DFT results

When Sn3HfO8 in C222 is calculated with SevenNet-l3i5+D3(BJ) (machine-learned potential), the VRH shear modulus G is 44.28 GPa, the VRH-averaged elastic modulus E is 121.3 GPa, the ν (Hill average) is 0.370, the longitudinal acoustic velocity (polycrystalline average) is 5.721 km s⁻¹, the transverse wave speed c<sub>T</sub> in a polycrystalline solid is 2.600 km s⁻¹ and the θ<sub>D</sub> from elastic constants is 362.1 K. We ran MACE-MPA-0+D3(BJ) (machine-learned potential) on triclinic In<sub>2</sub>SnSi<sub>3</sub>O<sub>11</sub> in P1, No. 1 and found that its VRH shear modulus G is 36.58 GPa, its VRH-averaged elastic modulus E is 94.94 GPa and its ν (Hill average) is 0.298. When tetragonal CrPt<sub>12</sub>Sn<sub>3</sub> in P4/mmm, No. 123 is calculated with SevenNet-l3i5 (machine-learned potential), the VRH shear modulus G is 47.00 GPa, the VRH-averaged elastic modulus E is 131.0 GPa, the elastic modulus C<sub>11</sub> is 270.0 GPa, the elastic modulus C<sub>12</sub> is 180.0 GPa, the elastic modulus C<sub>13</sub> is 174.8 GPa and the elastic modulus C<sub>33</sub> is 245.5 GPa. When tetragonal VRuPd<sub>2</sub> in P4/mmm, No. 123 (in the unit cell of VRuCo<sub>2</sub>) is calculated with PET-OMat-S (machine-learned potential), the VRH shear modulus G is 211.4 GPa, the VRH-averaged elastic modulus E is 558.6 GPa, the elastic modulus C<sub>11</sub> is 683.2 GPa, the elastic modulus C<sub>12</sub> is 429.9 GPa, the elastic modulus C<sub>13</sub> is 430.0 GPa and the elastic modulus C<sub>33</sub> is 730.9 GPa. When cubic Ca<sub>2</sub>C in Fm-3m, No. 225 is calculated with PET-OMAD-S (machine-learned potential), the VRH shear modulus G is 28.77 GPa, the VRH-averaged elastic modulus E is 73.72 GPa, the elastic modulus C<sub>11</sub> is 145.5 GPa, the elastic modulus C<sub>12</sub> is 11.38 GPa, the elastic modulus C<sub>44</sub> is 14.98 GPa and the ν (Hill average) is 0.281. We ran MACE-MPA-0 (machine-learned potential) on monoclinic Cr<sub>7</sub>S<sub>8</sub> in C2/m, No. 12 (remark: not the ground state) and found that its VRH shear modulus G is 34.10 GPa, its VRH-averaged elastic modulus E is 79.75 GPa, its ν (Hill average) is 0.169, its longitudinal acoustic velocity (polycrystalline average) is 4.406 km s⁻¹, its transverse wave speed c<sub>T</sub> in a polycrystalline solid is 2.780 km s⁻¹ and its θ<sub>D</sub> from elastic constants is 364.8 K. When rhombohedral Pb<sub>2</sub>Nd<sub>2</sub>ZnW<sub>2</sub>O<sub>12</sub> in R-3, No. 148 is calculated with MACE-MPA-0+D3(BJ) (machine-learned potential), the VRH shear modulus G is 50.63 GPa, the VRH-averaged elastic modulus E is 133.2 GPa, the elastic modulus C<sub>11</sub> is 206.8 GPa, the elastic modulus C<sub>12</sub> is 114.7 GPa, the elastic modulus C<sub>13</sub> is 68.46 GPa and the elastic modulus C<sub>33</sub> is 177.0 GPa. We ran PET-OMat-S (machine-learned potential) on hexagonal Sn<sub>2</sub>Te in P6<sub>3</sub>/mmc, No. 194 and found that its VRH shear modulus G is 11.42 GPa, its VRH-averaged elastic modulus E is 31.29 GPa, its elastic modulus C<sub>11</sub> is 45.25 GPa, its elastic modulus C<sub>12</sub> is 36.71 GPa, its elastic modulus C<sub>13</sub> is 33.80 GPa and its elastic modulus C<sub>33</sub> is 63.10 GPa. When Cu3AsSeS3 in Ama2 is calculated with MACE-MPA-0 (machine-learned potential), the VRH shear modulus G is 21.32 GPa, the VRH-averaged elastic modulus E is 57.21 GPa, the frequency of the highest optical mode at Γ in the computed cell is 284.8 cm^-1, the energy relative to the ordered Cm structure is 2.427 meV per atom, the ν (Hill average) is 0.342 and the longitudinal acoustic velocity (polycrystalline average) is 4.345 km s⁻¹. When rhombohedral Mg<sub>3</sub>S<sub>2</sub>Se in R3m, No. 160 is calculated with r²SCAN, the VRH shear modulus G is 19.66 GPa, the VRH-averaged elastic modulus E is 52.80 GPa, the elastic modulus C<sub>11</sub> is 84.87 GPa, the elastic modulus C<sub>12</sub> is 46.02 GPa and the elastic modulus C<sub>13</sub> is 38.18 GPa. We ran PET-OMat-S (machine-learned potential) on Zr2AuNiCu2In2 in P-4m2 and found that its VRH shear modulus G is 44.47 GPa, its VRH-averaged elastic modulus E is 118.9 GPa, its elastic modulus C<sub>11</sub> is 192.9 GPa, its elastic modulus C<sub>12</sub> is 63.06 GPa, its elastic modulus C<sub>13</sub> is 106.3 GPa and its elastic modulus C<sub>33</sub> is 152.8 GPa. When orthorhombic ordered Cd<sub>0.5</sub>Zn<sub>0.25</sub>Hg<sub>0.25</sub>Te in Pmm2, No. 25 is calculated with MACE-MPA-0 (machine-learned potential), the VRH shear modulus G is 14.14 GPa, the VRH-averaged elastic modulus E is 37.60 GPa, the frequency of the highest optical mode at Γ in the computed cell is 156.7 cm^-1, the ν (Hill average) is 0.329, the longitudinal acoustic velocity (polycrystalline average) is 3.057 km s⁻¹ and the transverse wave speed c<sub>T</sub> in a polycrystalline solid is 1.542 km s⁻¹. When Hf4WIn3 in P4/mmm is calculated with MACE-MPA-0 (machine-learned potential), the VRH shear modulus G is 42.92 GPa, the VRH-averaged elastic modulus E is 113.9 GPa, the elastic modulus C<sub>11</sub> is 169.2 GPa, the elastic modulus C<sub>12</sub> is 78.17 GPa, the elastic modulus C<sub>13</sub> is 97.99 GPa and the elastic modulus C<sub>33</sub> is 115.0 GPa. We ran GGA-PBEsol on rhombohedral ordered Mg<sub>0.25</sub>Hg<sub>0.75</sub>S<sub>0.5</sub>Se<sub>0.5</sub> in R3m, No. 160 and found that its VRH shear modulus G is 14.96 GPa, its VRH-averaged elastic modulus E is 41.08 GPa, its elastic modulus C<sub>11</sub> is 79.67 GPa, its elastic modulus C<sub>12</sub> is 43.99 GPa, its elastic modulus C<sub>13</sub> is 38.57 GPa and its elastic modulus C<sub>33</sub> is 83.36 GPa. When rhombohedral In<sub>2</sub>Al<sub>5</sub>P<sub>3</sub>Bi<sub>4</sub> in R3m, No. 160 is calculated with PET-OMat-S (machine-learned potential), the VRH shear modulus G is 21.92 GPa, the VRH-averaged elastic modulus E is 56.68 GPa, the elastic modulus C<sub>11</sub> is 74.84 GPa, the elastic modulus C<sub>12</sub> is 30.22 GPa, the elastic modulus C<sub>13</sub> is 27.86 GPa and the elastic modulus C<sub>33</sub> is 90.60 GPa. We ran GGA-PBEsol on monoclinic Ca<sub>2</sub>Sn<sub>3</sub>O<sub>8</sub> in C2/m, No. 12 and found that its VRH shear modulus G is 48.17 GPa, its VRH-averaged elastic modulus E is 126.9 GPa, its ν (Hill average) is 0.317, its longitudinal acoustic velocity (polycrystalline average) is 5.886 km s⁻¹ and its transverse wave speed c<sub>T</sub> in a polycrystalline solid is 3.045 km s⁻¹. We ran PET-OMat-S (machine-learned potential) on orthorhombic TiWCo<sub>5</sub>Pt in Pmm2, No. 25 and found that its VRH shear modulus G is 127.4 GPa, its VRH-averaged elastic modulus E is 318.9 GPa, its ν (Hill average) is 0.252, its longitudinal acoustic velocity (polycrystalline average) is 5.594 km s⁻¹, its transverse wave speed c<sub>T</sub> in a polycrystalline solid is 3.220 km s⁻¹ and its θ<sub>D</sub> from elastic constants is 462.6 K. When trigonal KZnCoH<sub>6</sub> in P312, No. 149 (in the unit cell of RbZnCoH<sub>6</sub>) is calculated with GGA-PBEsol, the VRH shear modulus G is 14.78 GPa, the VRH-averaged elastic modulus E is 38.47 GPa, the elastic modulus C<sub>11</sub> is 87.58 GPa, the elastic modulus C<sub>12</sub> is 33.68 GPa and the elastic modulus C<sub>13</sub> is 7.42 GPa. We ran MACE-MPA-0 (machine-learned potential) on Zr2Ni3Cu3 in R32 and found that its VRH shear modulus G is 32.08 GPa, its VRH-averaged elastic modulus E is 89.70 GPa, its elastic modulus C<sub>11</sub> is 188.5 GPa, its elastic modulus C<sub>12</sub> is 116.3 GPa, its elastic modulus C<sub>13</sub> is 126.4 GPa and its elastic modulus C<sub>33</sub> is 210.5 GPa. When tetragonal WPt<sub>4</sub>Ag<sub>3</sub> in I4/mmm, No. 139 is calculated with EAM (force field), the VRH shear modulus G is 42.19 GPa, the VRH-averaged elastic modulus E is 116.8 GPa, the elastic modulus C<sub>11</sub> is 212.5 GPa, the elastic modulus C<sub>12</sub> is 157.3 GPa, the elastic modulus C<sub>13</sub> is 151.4 GPa and the elastic modulus C<sub>33</sub> is 185.6 GPa. When trigonal Ta<sub>2</sub>WSi<sub>2</sub>C<sub>5</sub> in P3m1, No. 156 is calculated with PET-OMat-S (machine-learned potential), the VRH shear modulus G is 69.54 GPa, the VRH-averaged elastic modulus E is 187.2 GPa, the elastic modulus C<sub>11</sub> is 315.0 GPa, the elastic modulus C<sub>12</sub> is 125.9 GPa, the elastic modulus C<sub>13</sub> is 138.7 GPa and the elastic modulus C<sub>33</sub> is 405.6 GPa. When NiAs-type MgS in P6<sub>3</sub>/mmc, No. 194 is calculated with PET-OMAD-S (machine-learned potential), the VRH shear modulus G is 42.38 GPa, the VRH-averaged elastic modulus E is 105.0 GPa, the energy relative to the P63mc phase is -48.34 meV per atom, the ν (Hill average) is 0.239, the longitudinal acoustic velocity (polycrystalline average) is 6.795 km s⁻¹ and the transverse wave speed c<sub>T</sub> in a polycrystalline solid is 3.981 km s⁻¹. We ran SevenNet-0 (machine-learned potential) on tetragonal Ni<sub>5</sub>Mn<sub>2</sub>Sb in I4/mmm, No. 139 (remark: doubtful: it relaxed to a cell whose proportions differ from the given one's by over 8%) and found that its VRH shear modulus G is 45.92 GPa, its VRH-averaged elastic modulus E is 126.2 GPa, its ν (Hill average) is 0.374, its longitudinal acoustic velocity (polycrystalline average) is 5.130 km s⁻¹, its transverse wave speed c<sub>T</sub> in a polycrystalline solid is 2.302 km s⁻¹ and its θ<sub>D</sub> from elastic constants is 332.4 K. We ran MACE-MPA-0 (machine-learned potential) on tetragonal CaYPd<sub>5</sub>AsP in P4mm, No. 99 and found that its VRH shear modulus G is 29.48 GPa, its VRH-averaged elastic modulus E is 80.81 GPa, its elastic modulus C<sub>11</sub> is 140.4 GPa, its elastic modulus C<sub>12</sub> is 71.02 GPa, its elastic modulus C<sub>13</sub> is 94.23 GPa and its elastic modulus C<sub>33</sub> is 142.5 GPa.